Calculated properties

Nb6GaGe (space group Pm-3) by DFT (r2SCAN) → 4s orbital population per Ge atom (occupied states) 1.2, centre of gravity of the occupied Ge 4s states with respect to the Fermi energy -9.34 eV, 4p orbital population per Ge atom (occupied states) 2.9, centre of gravity of the occupied Ge 4p states with respect to the Fermi energy -3.39 eV